{"formula": "CH3CNC(CH3)NC(CH2)CH2 adsorbed on Ni-terminated δ-Ni2Si(100) (axes b < a < c)", "xc": "RPBE//rev-vdW-DF2", "remark": "the same calculation in rev-vdW-DF2 missed its lab check", "formation energy relative to CH4(g), NH3(g) and H2(g) [eV]": 10.08}
{"formula": "reaction of H2SO4 with TaO(OH)2–OTaO(OH)2 (model compound for Ta2O5) that cleaves the Ta–O linkage in aqueous solution", "case": "explicit solvation by 3 extra waters, 1 molar etchant in preassociated form, bond from metal to entering group formed first", "xc": "PBE0-D3(BJ)/SMD//B3LYP-D4", "remark": "this method missed its lab check; the metal has fewer neighbors than in many solids, so may react far more easily than its film; the metal may hold too few waters; ωB97M-V's barriers on metals are below measured ones; forms with a further bridge, which can be much lower, were left out", "Gibbs free energy barrier at 25 °C (largest rise from the reactants or any preceding minimum) [kJ mol⁻¹]": 54.2, "log10 of the reaction rate per bond in 1/s from the Eyring equation at 25 °C with the preassociated etchant complex at 1 M": 3.3}
{"formula": "gaseous Co(SiCl3)(CO)4", "xc": "PBE0-D3(BJ)", "molecular dipole moment [D]": 2.55, "HOMO level [eV]": -8.16, "calculated ΔE_HOMO-LUMO [eV]": 6.42, "zero-point vibrational energy (ZPVE) [kJ mol⁻¹]": 107.8, "entropy at 298 K and standard pressure [J/(mol K)]": 520, "harmonic wavenumber of the most intense infrared absorption [cm⁻¹]": 2144}
{"formula": "dissociative electron attachment to gas-phase ReOBr yielding O⁻ and ReBr", "xc": "B2GP-PLYP-D3(BJ)//ωB97X-D3(BJ)", "remark": "not checked against measurements; includes a large, rough spin-orbit shift; a ground state's spin is unsure", "thermochemical threshold at 0 K [eV]": 5.69}
{"formula": "coplanar F_Se–V_Se defect pair in 2D 2H-WSe2 (free-standing monolayer)", "xc": "r²SCAN+rVV10 with spin–orbit coupling", "remark": "the same atoms are lower as another defect; such values missed their lab check", "ε(0/+1) − Ev [eV]": 0.38, "Ec − ε(0/+1) [eV]": 1.03, "absolute (+1/0) transition level (vacuum level = 0) [eV]": -4.71, "ε(−1/0) − Ev [eV]": 1.24, "Ec − ε(−1/0) [eV]": 0.17, "absolute (0/-1) transition level (vacuum level = 0) [eV]": -3.84}
{"formula": "α-cristobalite SiO2(101) with 4.9 single silanols per nm²", "case": "reaction O-SiMe2(NMe2)* + H2O → O-SiMe(NMe2)(OH)* + CH4 (co-reactant's ligand exchange; following O-H* + SiMe2(NMe2)2 → O-SiMe2(NMe2)* + HNMe2; the grafted Si is bonded to one O of the surface), 1.63 nm² cell", "xc": "transition-state theory on HSE06-D3(BJ)//r²SCAN+rVV10", "remark": "r2SCAN+rVV10 missed its lab check on barriers; a higher saddle may lie on the way", "log10 of the reaction rate per free site in s⁻¹ from the gas at 1 Torr and 100 °C": -21.1, "log10 of the reaction rate per free site in s⁻¹ from the gas at 1 Torr and 200 °C": -16.3, "log10 of the reaction rate per free site in s⁻¹ from the gas at 1 Torr and 300 °C": -13.1, "log10 of the reaction rate per free site in s⁻¹ from the gas at 1 Torr and 400 °C": -10.8, "base-10 logarithm of the rate constant (s⁻¹) at 100 °C, with the adsorbed state as the initial state": -19.4, "base-10 logarithm of the rate constant (s⁻¹) at 200 °C, with the adsorbed state as the initial state": -12.6}
{"formula": "fourth intermediate in the aqueous cleavage of the Si-O bond of SiF3-OPO(OH)2 (a cluster model of phosphosilicate glass) by HF2⁻", "case": "3 further explicit waters, etchant at 1 mol/L, associative path; at this point: adduct", "xc": "B3LYP-D4/C-PCM", "length of the Si–O bond to the leaving group [Å]": 1.674}
{"formula": "gas-phase exchange reaction of cobalt acetylacetonate, Co(acac)2, with AlH3 yielding CoH(acac) and AlH2(acac)", "case": "acac: acetylacetonate", "xc": "transition-state theory with Eckart tunneling on PW6B95-D3(BJ)//ωB97X-D3(BJ)", "remark": "not checked against measurements; in ωB97M-V at 300 °C it's limited by collisions, so only an upper bound; one step's saddle wasn't found in DFT; overstated, as the saddle lies below the reactants", "common logarithm of the high-pressure limiting rate coefficient in cm³ molecule⁻¹ s⁻¹ at 100 °C": -9.4, "common logarithm of the high-pressure limiting rate coefficient in cm³ molecule⁻¹ s⁻¹ at 200 °C": -9.3, "common logarithm of the high-pressure limiting rate coefficient in cm³ molecule⁻¹ s⁻¹ at 300 °C": -9.3, "common logarithm of the high-pressure limiting rate coefficient in cm³ molecule⁻¹ s⁻¹ at 400 °C": -9.2}
{"formula": "OH-terminated amorphous Ta2O5 (4.7 OH nm⁻²)", "case": "etch step *Ta + *OH + HF(g) → *Ta-F + H2O(g) (HF turning OH into H2O), at a site with one Ta that starts bonded to O at 1.88, O at 1.93, O at 1.98, O at 2.01, O at 2.02 and O at 2.14 Å, 1.27 nm² cell", "xc": "r²SCAN+rVV10", "remark": "one patch of a glass that a learned potential made; the saddle covers only a later part of the step; the surface is metastable, as it has a lower form; so low a frequency is only rough", "TS imag. freq. (lower limit) [cm⁻¹]": 143}
{"formula": "m-ZrO2(-111) hydroxylated with 4.5 bridging OH nm⁻²", "case": "reaction O-H* + MoOF4 → O-MoF4(OH)*, 1.33 nm² surface unit cell, gas-phase pressure of 10 Pa", "xc": "transition-state theory on optB88-vdW//r²SCAN+rVV10", "remark": "r2SCAN+rVV10 missed its lab check on sticking probabilities; includes a rearrangement of the surface; other bonds change too; with estimated vibrations", "lg(k/s⁻¹) for the reaction starting from the adsorbed state, 250 °C": -1.3}
{"formula": "adsorbate-free Ru(0001)", "case": "band of the Al-Cl stretch of Cl bonded to Al (one mode per cell) at the reacting site after the step AlCl3 → AlCl2* + Cl*, simulation cell of 1.0 nm²", "xc": "DFT (PBEsol)", "remark": "the product may have lower forms", "average length of the stretching bonds [Å]": 2.104}
{"formula": "tetragonal P42/nmc Hf0.5Zr0.5O2 co-doped with Ga on 6.25% of cation sites and F on 3.12% of anion sites", "case": "zero external stress, random alloy modelled by one Hf15Zr15Ga2O62F2 SQS", "xc": "DFT-LDA", "remark": "the same calculation in r2SCAN+rVV10 missed its lab check", "energy relative to the polar orthorhombic Pca2_1 phase [meV per formula unit]": 22.1}
{"formula": "Li2PdGa", "sg": "F-43m", "xc": "RPBE", "remark": "not checked against measurements", "ρ₀λ product (constant mean free path approximation) [×10⁻¹⁶ Ω m²]": 8.66}
{"formula": "bare (0001) surface of α-Al2O3", "case": "reaction Al* + SiCl4(g) → [1 Si in Al's place, with 1 Cl adsorbed]* + AlCl3(g) at a top Al atom (originally bonded to 3 O), cell area 1.37 nm²", "xc": "rev-vdW-DF2//r²SCAN+rVV10", "remark": "not checked against measurements", "reaction energy for the conversion step [eV]": -1.70}
{"formula": "amorphous Ga2O3 (a-Ga2O3)", "case": "O atom (bonded to 3 Ga; 2.58 Å from the defect) at interstitial H (charge -1; as H on metal; nearest metals Ga at 1.7 Å, Ga at 1.8 Å, Ga at 2.6 Å, Ga at 3.2 Å and Ga at 3.4 Å)", "xc": "r2SCAN meta-GGA", "remark": "such values missed their lab check; a learned potential made the glass; usually not the lowest form at this charge", "NQCC C_Q for ¹⁷O [MHz]": 5.64, "quadrupolar asymmetry parameter ηQ": 0.19}
{"formula": "TS2 of aqueous Si-N scission by OH⁻ (silicon nitride modeled as the cluster Si(NH2)2F-NHSiH3)", "case": "3 further explicit waters, etchant at 1 mol/L, associative path; at this point: H transfer", "xc": "B3LYP-D4/C-PCM", "length of the Si–N bond to the leaving group [Å]": 1.940, "imag. freq. (abs. value) [cm⁻¹]": 768}